DFT results

| Compound | Space group | Method | Result |
|---|---|---|---|
| inverse perovskite Ba3PbO | - | r²SCAN+rVV10 | mean Bader basin volume (Ba) 29.2 Å³; mean Bader basin volume (Pb) 58.2 Å³; mean Bader basin volume (O) 16.3 Å³ |
| Zr3Al4C6 | R-3m | r2SCAN meta-GGA | mean Bader basin volume (Zr) 11.5 Å³; mean Bader basin volume (Al) 4.3 Å³; mean Bader basin volume (C) 17.8 Å³ |
| Ba2CuGe2Si | Fmmm | r2SCAN meta-GGA | mean Bader basin volume (Ba) 28.0 Å³; mean Bader basin volume (Cu) 20.3 Å³; mean Bader basin volume (Ge) 27.5 Å³; mean Bader basin volume (Si) 25.8 Å³ |
| α-ZrI2 | - | r²SCAN+rVV10 | mean Bader basin volume (Zr) 17.4 Å³; mean Bader basin volume (I) 39.6 Å³ |
| LiDyP4O12 | C2/c | r2SCAN meta-GGA | mean Bader basin volume (Li) 3.1 Å³; mean Bader basin volume (Dy) 13.2 Å³; mean Bader basin volume (P) 2.8 Å³; mean Bader basin volume (O) 15.9 Å³ |
| MgAgCd2 | Pmmn | r2SCAN meta-GGA | mean Bader basin volume (Mg) 6.7 Å³; mean Bader basin volume (Ag) 24.1 Å³; mean Bader basin volume (Cd) 23.5 Å³ |
| WNi6Pt5 | Immm | r2SCAN meta-GGA | mean Bader basin volume (W) 13.0 Å³; mean Bader basin volume (Ni) 10.1 Å³; mean Bader basin volume (Pt) 16.4 Å³ |
| Sr6HoSc(BO3)6 | R-3 | r2SCAN meta-GGA | mean Bader basin volume (Sr) 16.4 Å³; mean Bader basin volume (Ho) 13.0 Å³; mean Bader basin volume (Sc) 8.1 Å³; mean Bader basin volume (B) 1.5 Å³; mean Bader basin volume (O) 15.1 Å³ |
| Fr(NH3)NH2 | Pnma | r2SCAN meta-GGA | mean Bader basin volume (Fr) 40.1 Å³; mean Bader basin volume (N) 19.3 Å³; mean Bader basin volume (H) 4.3 Å³ |
| KLiZnO2 | C2/m | r2SCAN meta-GGA | mean Bader basin volume (K) 17.9 Å³; mean Bader basin volume (Li) 2.8 Å³; mean Bader basin volume (Zn) 11.1 Å³; mean Bader basin volume (O) 15.8 Å³ |
| Sr2Pt6GeAs | C2/m | r2SCAN meta-GGA | mean Bader basin volume (Sr) 18.7 Å³; mean Bader basin volume (Pt) 23.5 Å³; mean Bader basin volume (Ge) 14.7 Å³; mean Bader basin volume (As) 16.6 Å³ |
| Mg2TiPd3 | Cmmm | r2SCAN meta-GGA | mean Bader basin volume (Mg) 5.6 Å³; mean Bader basin volume (Ti) 9.9 Å³; mean Bader basin volume (Pd) 24.6 Å³ |
| Sc3Cu4 | I4/mmm | r2SCAN meta-GGA | mean Bader basin volume (Sc) 13.0 Å³; mean Bader basin volume (Cu) 18.4 Å³ |
| Y2Ru3IrGe4 | P-4m2 | r2SCAN meta-GGA | mean Bader basin volume (Y) 15.4 Å³; mean Bader basin volume (Ru) 19.0 Å³; mean Bader basin volume (Ir) 21.9 Å³; mean Bader basin volume (Ge) 16.6 Å³ |
| Co6ZnAs4 | P-6m2 | r2SCAN meta-GGA | mean Bader basin volume (Co) 10.9 Å³; mean Bader basin volume (Zn) 12.2 Å³; mean Bader basin volume (As) 15.3 Å³ |
| NiRhPd4 | C2/m | r2SCAN meta-GGA | mean Bader basin volume (Ni) 11.1 Å³; mean Bader basin volume (Rh) 15.0 Å³; mean Bader basin volume (Pd) 14.9 Å³ |